Computed values

Compound & Symmetry & System & Functional & Remark & Result \\
\hline
α-Al2O3 & R-3c & interstitial Ir, charge 0, spin 1/2, about C1 symmetry, nucleus: Ir with 5 O at 2.01 to 2.48 Å and 1 Al at 2.18 Å, part of the defect and with the most spin & r2SCAN on HSE06 geometries & this charge is never the stable one & atomic spin population (Voronoi partitioning) 0.745 electrons \\
Si & - & selenium–selenium complex (Se$_\text{Si}$–Se$_\text{Si}$), charge +1, spin 1/2, about D3d symmetry, nucleus: Si with 4 Si at 2.35 to 2.37 Å, 2.35 Å from the atom with the most spin, mean of 12 alike & HSE06 & probably depends on the cell's size; sensitive to the k-mesh & atomic spin population (Voronoi partitioning) 0.010 electrons; p-projected spin magnetization within the atom's PAW sphere -0.001 electrons; integrated d spin density inside the atomic PAW sphere 0.001 electrons \\
Ru & P6$_3$/mmc & ordered alloy with lead at a site fraction x = 1/16 on the ruthenium sublattice, electrically neutral P$\bar{6}$m2 cell of Ru$_{15}$Pb, tensile test along [0001], fully relaxed apart from the imposed strain & RPBE & - & true tensile stress at 12.5% strain 25.4 GPa; true tensile stress at 15% strain 25.2 GPa; true tensile stress at 17.5% strain 24.1 GPa \\
amorphous indium-gallium oxide (1:5 In:Ga) & - & O atom (neighbours Ga at 1.89 Å (which has 3 O), Ga at 1.90 Å (5 O), Ga at 1.93 Å (5 O); 2.57 Å from the defect) at an O vacancy with one H 2.1 Å away (charge 0; as H on metal; the missing O was bonded to 3 Ga; the metals nearest to the vacant site are Ga at 1.7 Å, Ga at 2.2 Å, Ga at 2.4 Å, Ga at 3.2 Å and Ga at 3.4 Å) & LAK on r2SCAN geometries & a learned potential made the glass; this form is never the stable one in HSE06 & site-projected s spin magnetisation (PAW sphere) 0.007 electrons; p-projected spin density integrated over the atomic PAW sphere 0.067 electrons \\